| formula | symmetry | case | functional | result |
|---|---|---|---|---|
| tetragonal AgMg5 | I4/mcm | - | r2SCAN meta-GGA | D(E) averaged from about 0.4 eV below to about 0.4 eV above EF 0.357 states/eV per atom |
| orthorhombic SrCu2O3 | Pmmn | uniaxial [001] strain of -3% | DFT-LDA | D(E) averaged from about 0.4 eV below to about 0.4 eV above EF 0.307 states/eV per atom |
| triclinic Cr2VNb2N5 | P1 | Cm ordered phase | r2SCAN meta-GGA | D(E) averaged from about 0.4 eV below to about 0.4 eV above EF 0.310 states/eV per atom; spin polarization near the Fermi level 25.42 %; max. atomic spin moment ms 2.524 μB; ΔE vs. C2/m order 13.82 meV atom⁻¹ |
| Ni12AlSb3 | P4/mmm | on the lattice of Ni12AlAs3 | r2SCAN meta-GGA | D(E) averaged from about 0.4 eV below to about 0.4 eV above EF 0.581 states/eV per atom; polycrystalline shear modulus in the Voigt-Reuss-Hill approximation 118.2 GPa; E_VRH 312.1 GPa; elastic constant C11 415.3 GPa; elastic constant C12 231.8 GPa; elastic constant C13 230.7 GPa |
| orthorhombic Ag3BiSe4 | Fmm2 | - | WC | D(E) averaged from about 0.4 eV below to about 0.4 eV above EF 0.600 states/eV per atom |
| NiVO4 | P2/c | at 4.5 GPa | r2SCAN meta-GGA | D(E) averaged from about 0.4 eV below to about 0.4 eV above EF 0.287 states/eV per atom; spin polarization near the Fermi level 83.65 %; max. atomic spin moment ms 0.891 μB |
| trigonal V5S4Se6 | P3m1 | uniaxial [1-100] strain of -2.4% | rMS-RPBEl | D(E) averaged from about 0.4 eV below to about 0.4 eV above EF 0.614 states/eV per atom |
| Fe7Pt2Co5 | P4/mmm | at 6 GPa | r2SCAN meta-GGA | D(E) averaged from about 0.4 eV below to about 0.4 eV above EF 0.521 states/eV per atom; spin polarization near the Fermi level -51.74 %; max. atomic spin moment ms 3.061 μB |
| monoclinic TaNb3Co4P4 | Pm | under 6 GPa | optB88-vdW | D(E) averaged from about 0.4 eV below to about 0.4 eV above EF 0.692 states/eV per atom |
| ZrB12 | Fm-3m | +2.4% biaxial strain in the (111) plane | OFR2 | D(E) averaged from about 0.4 eV below to about 0.4 eV above EF 0.105 states/eV per atom; total energy per atom referenced to zero strain 16.09 meV atom⁻¹; direction-averaged in-plane stress σip (positive for tension) 13.47 GPa |
| monoclinic Co3Ni3Ge2Si4 | Pm | +1.12% [100]/[010] shear strain | r2SCAN meta-GGA | D(E) averaged from about 0.4 eV below to about 0.4 eV above EF 0.498 states/eV per atom; total energy per atom referenced to zero strain 0.553 meV atom⁻¹; shearing stress (τ) 1.353 GPa |
| AlBNSb | P3m1 | at 4 GPa | r2SCAN meta-GGA | D(E) averaged from about 0.4 eV below to about 0.4 eV above EF 0.143 states/eV per atom |
| orthorhombic Ba2La2CuAgO8 | Amm2 | - | DFT (PBEsol) | D(E) averaged from about 0.4 eV below to about 0.4 eV above EF 0.248 states/eV per atom |
| orthorhombic Y9ZnGa2 | Cmmm | - | HISS | D(E) averaged from about 0.4 eV below to about 0.4 eV above EF 0.826 states/eV per atom |
| Nb2MoReSe8 | P3m1 | -3% biaxial strain in the (0001) plane, other dimensions held | SCAN+rVV10 | D(E) averaged from about 0.4 eV below to about 0.4 eV above EF 0.539 states/eV per atom; total energy per atom referenced to zero strain 27.30 meV atom⁻¹; direction-averaged in-plane stress σip (positive for tension) -6.447 GPa |
| Fe3Zn | R-3m | spins ferromagnetic | optB86b-vdW | D(E) averaged from about 0.4 eV below to about 0.4 eV above EF 1.072 states/eV per atom; spin polarization near the Fermi level -42.50 %; max. atomic spin moment ms 2.522 μB |